Ca2CuGa (space group P21/m, #11) / DFT-r2SCAN / stiffness matrix element C46: 4.0 GPa